Calculated properties

## Cs2Rb2Br3I in Cmmm
r2SCAN+D3(BJ)-ATM results
remark: doubtful: it includes the strain energy of another functional's geometry
mixing energy relative to Rb4Br3I and Cs4Br3I in the Cmmm structure: 7.956 meV atom⁻¹